Simulation summary

r²SCAN+rVV10 predicts that Y3SeBr7 (space group No. 156) has a VB1–VB2 splitting of 0.18 eV.
r²SCAN+rVV10 predicts that RaCl4 (space group No. 12) has a VB1–VB2 splitting of 0.05 eV.
r2SCAN meta-GGA gives Sr3O(CO4) (space group I4/mcm) a VB1–VB2 splitting of 0.07 eV.
r2SCAN meta-GGA gives Pb2ZrF8 (space group No. 62) a VB1–VB2 splitting of 0.00 eV.
r²SCAN+rVV10 predicts that Ba5Bi3F (space group No. 140) has a VB1–VB2 splitting of 0.00 eV.
r2SCAN meta-GGA gives K2Ca4USi4O16 (space group No. 2) a VB1–VB2 splitting of 0.14 eV.
r²SCAN+rVV10 predicts that Sn2P2S6 (space group No. 12) has a VB1–VB2 splitting of 0.29 eV.
r²SCAN+rVV10 gives Cs2NaLuAs2 (space group No. 72) a VB1–VB2 splitting of 0.45 eV.
r²SCAN+rVV10 gives InSn2Br5 (space group No. 140) a VB1–VB2 splitting of 0.08 eV.
r2SCAN meta-GGA gives rhombohedral Al4C3 (space group No. 166) a VB1–VB2 splitting of 0.00 eV.
r²SCAN+rVV10 gives SeS (space group P212121) a VB1–VB2 splitting of 0.00 eV.
r²SCAN+rVV10 predicts that Ba4SeS3 (space group No. 65) has a VB1–VB2 splitting of 0.00 eV.
r2SCAN meta-GGA predicts that KBa2TcO6 (space group No. 14) has a VB1–VB2 splitting of 0.00 eV.
r²SCAN+rVV10 predicts that RbCu2BrCl2 (space group No. 11) has a VB1–VB2 splitting of 0.00 eV.
r²SCAN+rVV10 predicts that C14H13N3O8 (space group No. 2) has a VB1–VB2 splitting of 0.07 eV.
r²SCAN+rVV10 gives Na2AgCdCl5 (space group No. 36) a VB1–VB2 splitting of 0.00 eV.
r²SCAN+rVV10 predicts that Cs2LiErBr6 (space group R-3m) has a VB1–VB2 splitting of 0.00 eV.
r²SCAN+rVV10 gives TaHS2 (space group R3m) a VB1–VB2 splitting of 1.00 eV.
r2SCAN meta-GGA predicts that K2Be2Si3O9 (space group No. 14) has a VB1–VB2 splitting of 0.00 eV.
r²SCAN+rVV10 gives Na5TaS4Br2 (space group Amm2) a VB1–VB2 splitting of 0.18 eV.
r²SCAN+rVV10 gives KHgI3·H2O (space group No. 33) a VB1–VB2 splitting of 0.03 eV.
r2SCAN meta-GGA gives Rb2AgYF6 (space group No. 14) a VB1–VB2 splitting of 0.00 eV.
r2SCAN meta-GGA gives Rb2PtF6 (space group P-3m1) a VB1–VB2 splitting of 0.00 eV.
r2SCAN meta-GGA predicts that RbSnO(AsO4) (space group Pna21) has a VB1–VB2 splitting of 0.00 eV.
r²SCAN+rVV10 gives KYGeS3 (space group No. 11) a VB1–VB2 splitting of 0.73 eV.
r2SCAN meta-GGA predicts that Ba2Bi2O7 (space group No. 74) has a VB1–VB2 splitting of 0.06 eV.
r²SCAN+rVV10 gives BaYCuSe3 (space group No. 11) a VB1–VB2 splitting of 0.14 eV.
r2SCAN meta-GGA predicts that CaV2O6 (space group No. 31) has a VB1–VB2 splitting of 0.19 eV.
r²SCAN+rVV10 predicts that C14H19BO4 (space group P21) has a VB1–VB2 splitting of 0.00 eV.
r²SCAN+rVV10 predicts that C2H7N7O (space group No. 14) has a VB1–VB2 splitting of 0.00 eV.
r²SCAN+rVV10 gives SrAuSbTe3 (space group P21/m) a VB1–VB2 splitting of 0.32 eV.
r2SCAN meta-GGA predicts that stillwellite-type SrBPO5 has a VB1–VB2 splitting of 0.56 eV.